Calculated properties

[r2SCAN meta-GGA] Sc6Ag5Ga (#65): ΔEf = -0.34 eV atom⁻¹
[r2SCAN+U+rVV10] Mn3TiO8 (R-3m): minimum manganese–oxygen bond distance d_min = 1.90 Å, minimum titanium–oxygen bond distance d_min = 1.96 Å
[r2SCAN meta-GGA] CsTlPb (#8): λ at the reflectance dip = 740 nm, reflectance at the dip minimum = 40 %
[r2SCAN meta-GGA] BaMgAl2Si (Imm2): 400–700 nm absorption cross section per volume of a sphere in water in the small-particle limit = 11 μm²/μm³, 700–1350 nm absorption cross section per volume of a sphere in water in the small-particle limit = 5.3 μm²/μm³
[r2SCAN meta-GGA] La5PtZn4 (P4/mmm): ωp = 3.77 eV, RMS Fermi velocity = 4.32 ×10⁵ m/s, product of resistivity and mean free path = 16.6 ×10⁻¹⁶ Ω m², lowest plasma frequency ωp = 3.21 eV, highest plasma frequency ωp in any direction = 4.03 eV, ρ × λ (best axis) = 14.7 ×10⁻¹⁶ Ω m²
[r2SCAN shifted to the HSE06 gap] RuSbO4 (#14): refractive index at 589 nm for light polarized at 6° to a = 2.99, nb(589 nm) = 3.10, refractive index at 589 nm nearly normal to the ab plane = 3.28
[r2SCAN+rVV10] PbS (P63/mmc) (remark: elastically unstable): crystal density = 6.23 g cm⁻³; vs experiment: PbS (cubic, Fm-3m): density = 7.5 g/cm³
[r2SCAN+U] RaGdMn2O5 (#123): ωp = 2.62 eV, RMS Fermi velocity = 6.46 ×10⁵ m/s, product of resistivity and mean free path = 46.3 ×10⁻¹⁶ Ω m², lowest plasma frequency ωp = 0.02 eV, highest plasma frequency ωp in any direction = 3.20 eV, ρ × λ (best axis) = 30.9 ×10⁻¹⁶ Ω m²
[r2SCAN+rVV10] CsK2RuCl8 (P2/m): μ_0M_s = 0.003 T, degree of spin polarisation at the Fermi energy = -17 %
[r2SCAN meta-GGA] spinel ZnCo2S4: stiffness matrix element C11 = 183 GPa, stiffness matrix element C12 = 84.0 GPa, stiffness matrix element C44 = 74.1 GPa
[r2SCAN meta-GGA] SrCuF5 (#15): spacing between the uppermost valence band and the next one of like spin = 0.24 eV
[r2SCAN meta-GGA] YTaN2 (R-3m): partial DOS of Y 4d states at EF per eV and Y atom = 0.23, partial DOS of Ta 5d states at EF per eV and Ta atom = 0.81, partial DOS of N 2p states at EF per eV and N atom = 0.10